r2SCAN+rVV10 with HSE06 band edges gives ZrTe2/ML ZrNCl (remark: this method failed a lab check: a barrier's change between two contacts, against spectra) an electron barrier of 0.416 eV and a hole barrier of 2.47 eV.
r2SCAN+rVV10 with HSE06 band edges gives NdCd(110) deposited on CdF2(110) (remark: this method failed a lab check: a barrier's change between two metals on one substrate; 4f levels left out) an electron barrier of 0.208 eV and a hole barrier of 5.02 eV.
r2SCAN+rVV10 with HSE06 band edges predicts that hexagonal C(0001) deposited on K2Te(111) (remark: this method failed a lab check: a barrier's change between two metals on one substrate) has an electron barrier of 2.51 eV and a hole barrier of 0.274 eV.
r2SCAN with HSE06 band edges predicts that WSi2 in contact with AlSb(110) (remark: this method failed a lab check: a barrier's change between two contacts on one III–V crystal; this method failed a lab check: a barrier's change between two nitrides or other such compounds on Si or Ge) has an electron barrier of 0.812 eV and a hole barrier of 0.759 eV.
r2SCAN+rVV10 with HSE06 band edges predicts that Fe(100) deposited on SrSnO3(010) (remark: this method failed a lab check: a barrier's change between two metals on one substrate) has an electron barrier of 0.213 eV and a hole barrier of 3.36 eV.
r2SCAN+rVV10 with HSE06 band edges gives HoHg(111) deposited on hexagonal BN(0001) (remark: this method failed a lab check: a barrier's change between two metals on one substrate; 4f levels left out) an electron barrier of 0.699 eV and a hole barrier of 4.82 eV.
r2SCAN+rVV10 with HSE06 band edges predicts that R-3m PdCoO2(0001) on P63/mmc WSe2(0001) (remark: this method failed a lab check: a barrier's change between two metals on one substrate) has an electron barrier of 0.517 eV and a hole barrier of 0.899 eV.
Experimentally, Au on InP has a Schottky barrier for electrons of 0.5 eV ((110) face, 300 K, n-type, chemically etched surface, C-V) and a Schottky barrier for holes of 0.76 eV ((110) face, 300 K, p-type, atomically clean surface, C-V). r2SCAN+rVV10 with HSE06 band edges gives Au(110) deposited on InP(110) (remark: this method failed a lab check: a barrier's change between two metals on one substrate) an electron barrier of 0.387 eV and a hole barrier of 0.995 eV.
r2SCAN with HSE06 band edges predicts that Pd in contact with InAs(001) (remark: this method failed a lab check: a barrier's change between two contacts on one III–V crystal; this method failed a lab check: a barrier's change between two nitrides or other such compounds on Si or Ge) has an electron barrier of -0.324 eV and a hole barrier of 0.574 eV.
r2SCAN+rVV10 with HSE06 band edges gives Ta2C(01-11) deposited on SrS(100) (remark: this method failed a lab check: a barrier's change between two metals on one substrate) an electron barrier of 0.181 eV and a hole barrier of 3.24 eV.
r2SCAN+rVV10 with HSE06 band edges predicts that AuAl2(111)/ML α-In2Se3 (tetrahedral In down) (remark: this method failed a lab check: a barrier's change between two contacts, against spectra) has an electron barrier of 0.152 eV and a hole barrier of 1.39 eV.
r2SCAN+rVV10 with HSE06 band edges predicts that AuIn2(111)/ML antimonene (remark: this method failed a lab check: a barrier's change between two contacts, against spectra) has an electron barrier of 0.702 eV and a hole barrier of 0.767 eV.
r2SCAN+rVV10 with HSE06 band edges gives Pb(110) deposited on rhombohedral GeTe(11-20) (remark: this method failed a lab check: a barrier's change between two metals on one substrate) an electron barrier of 0.471 eV.
r2SCAN+rVV10 with HSE06 band edges gives Mo(110) deposited on MgF2(100) (remark: this method failed a lab check: a barrier's change between two metals on one substrate) an electron barrier of 2.79 eV and a hole barrier of 6.84 eV.
r2SCAN+rVV10 with HSE06 band edges gives TaIr3(110) deposited on hexagonal BN(0001) (remark: this method failed a lab check: a barrier's change between two metals on one substrate) an electron barrier of 2.33 eV and a hole barrier of 3.19 eV.
r2SCAN+rVV10 with HSE06 band edges gives P63/mmc Tm(0001) on P-31m Li2ZrF6(10-11), fit 2 (remark: this method failed a lab check: a barrier's change between two metals on one substrate; 4f levels left out) an electron barrier of 1.07 eV and a hole barrier of 7.92 eV.